First-principles data

With rev-vdW-DF2, we obtain for a sheet of Janus PtSSe in P3m1 (3 layers) (remark: doubtful) an electron affinity of 5.61 eV.

With DFT-LDA, we obtain for orthorhombic IrRhO$_4$ in Cmmm, No. 65 a DOS near E$_F$ (about ±0.4 eV) of 0.516 states/eV per atom.

With r2SCAN meta-GGA, we obtain for rhombohedral ordered Hf$_{0.5}$Ti$_{0.5}$H$_2$ in R-3m, No. 166 a DOS near E$_F$ (about ±0.4 eV) of 0.355 states/eV per atom.

Calculations on a neutral aluminum vacancy (site 1 of 6) in triclinic ordered AlAs$_{0.5}$Sb$_{0.5}$ in P1, No. 1 (24-atom cell, from the pure elements) with DFT (PBE) (remark: doubtful) yield a formation energy E$_f$ of 2.67 eV.